crystal, space group, case, functional, remark, result
YSc4CuS8, R3m, "neutral V_Sc defect (4-fold site), 28-atom supercell, elemental reference states", HSE06, doubtful: it includes the strain energy of another functional's geometry, defect formation energy 8.89 eV
Hf2O, Pnnm, "(010) slab, thickness t = 8.5 Å", PBEsol, -, surface energy 2.73 J/m2